Calculated properties

LaMg3 (110) (Fm-3m)/YF3 (010) (Pnma)
functional: r²SCAN+rVV10
shortest distance across: 2.08 Å
interface dipole: 0.496 eV

Fm-3m Pd(111) on Pbcm PbO(100)
functional: r²SCAN+rVV10
shortest distance across: 2.68 Å
interface dipole: 1.71 eV

YF3 (010) (Pnma)/C (110) (Fd-3m)
functional: r²SCAN+rVV10
shortest distance across: 2.68 Å

Pt (110) (Fm-3m)/Ge (111) (Fd-3m), fit 4
functional: r²SCAN+rVV10
shortest distance across: 2.34 Å
interface dipole: 0.596 eV

Cr3C2 (001) (Pnma)/MgO2H2 (0001) (P-3m1)
functional: r²SCAN+rVV10
shortest distance across: 2.11 Å
interface dipole: 2.87 eV

Tm (0001) (P63/mmc)/Li2ZrF6 (10-11) (P-31m), fit 2
functional: r²SCAN+rVV10
shortest distance across: 2.17 Å
interface dipole: -0.480 eV

Fm-3m Au(100) on Fm-3m NaBr(100)
functional: r²SCAN+rVV10
shortest distance across: 3.24 Å
interface dipole: 0.961 eV

Ti (0001) (P63/mmc)/RbCl (100) (Fm-3m)
functional: r²SCAN+rVV10
shortest distance across: 2.63 Å
interface dipole: 3.65 eV

Ir (100) (Fm-3m)/ZrO2 (001) (P42/nmc), fit 2
functional: r²SCAN+rVV10
shortest distance across: 2.01 Å
interface dipole: 0.631 eV

WN (0001) (P-6m2)/Na2Te (111) (Fm-3m)
functional: r²SCAN+rVV10
shortest distance across: 2.76 Å
interface dipole: 3.31 eV

P21/c MoO2(010) on P63/mmc MoTe2(0001)
functional: r²SCAN+rVV10
shortest distance across: 3.20 Å
interface dipole: 1.30 eV

Pt (100) (Fm-3m)/La2O3 (0001) (P-3m1), fit 2
functional: r²SCAN+rVV10
shortest distance across: 2.02 Å
interface dipole: 1.49 eV